First-principles data

NbScBa2O6 (Pmm2), +2.4% equibiaxial strain in (010) by GGA-PBEsol (remark: doubtful) -> d_min(O–first shell) 1.856 Å
Ca3MnO4 (C2/m) by GGA-PBEsol -> d_min(O–first shell) 2.282 Å, longest O–X distance (X = first-shell neighbor) 2.400 Å
WMoO6 (P4mm), +1.5% biaxial strain in the (001) plane, other dimensions held by GGA-PBE (remark: doubtful) -> d_min(O–first shell) 1.716 Å
HfVO4 (P21/c) by GGA-PBEsol -> d_min(O–first shell) 1.901 Å, longest O–X distance (X = first-shell neighbor) 2.096 Å
ScInGa2O6 (Cm) by GGA-PBEsol -> d_min(O–first shell) 1.871 Å, longest O–X distance (X = first-shell neighbor) 2.208 Å